Simulation summary

Task: estimate the DFT-r2SCAN result for Al2SrH2 in P-3m1, No. 164.
Answer: modulus of elasticity in shear 39.8 GPa and tensile modulus 92 GPa

Task: estimate the DFT-r2SCAN result for LaB3O6 in P21, No. 4.
Answer: modulus of elasticity in shear 108 GPa and tensile modulus 267 GPa

Task: estimate the r²SCAN+U result for VO in P63/mmc, No. 194.
Answer: modulus of elasticity in shear 107 GPa and tensile modulus 269 GPa

Task: estimate the DFT-r2SCAN result for Cr2VGe in P42/mmc, No. 131.
Answer: modulus of elasticity in shear 116 GPa and tensile modulus 265 GPa

Q: What does DFT-r2SCAN give for RuCoCeAs2 in Cmme, No. 67?
A: The modulus of elasticity in shear is 66 GPa and the tensile modulus is 165 GPa.

Q: What does DFT-r2SCAN give for Ti7In in P-6m2?
A: The modulus of elasticity in shear is 45 GPa and the tensile modulus is 120 GPa.

Task: estimate the r²SCAN+rVV10 result for PbTl2O2 in Pnma, No. 62.
Answer: modulus of elasticity in shear 7 GPa and tensile modulus 18 GPa

Q: What does DFT-PBE give for NiZrHf in P42/mcm, No. 132?
A: The modulus of elasticity in shear is 21 GPa and the tensile modulus is 59 GPa.

Q: What does r²SCAN+rVV10 give for LuTlTe2 in R-3m, No. 166?
A: The modulus of elasticity in shear is 23 GPa and the tensile modulus is 58 GPa.

Q: What does r²SCAN+rVV10 give for AlNi2LiO6 in C2/m, No. 12?
A: The modulus of elasticity in shear is 52 GPa and the tensile modulus is 131 GPa.

Task: estimate the DFT-r2SCAN result for ZrHf2N2 in R-3m, No. 166.
Answer: modulus of elasticity in shear 143.2 GPa and tensile modulus 352 GPa

Task: estimate the DFT-r2SCAN result for Ni5ZnGaGe in Pmm2.
Answer: modulus of elasticity in shear 50 GPa and tensile modulus 138 GPa

Q: What does DFT-PBE give for anti-CdI2-type Ti2O?
A: The modulus of elasticity in shear is 106 GPa and the tensile modulus is 267 GPa.

Task: estimate the DFT-r2SCAN result for CaGaSi in P-6m2.
Answer: modulus of elasticity in shear 46 GPa and tensile modulus 111 GPa

Q: What does DFT-r2SCAN give for B20 RhGe?
A: The modulus of elasticity in shear is 52.3 GPa and the tensile modulus is 133 GPa.

Task: estimate the r²SCAN+rVV10 result for Ca2PI in R-3m, No. 166.
Answer: modulus of elasticity in shear 25 GPa and tensile modulus 62 GPa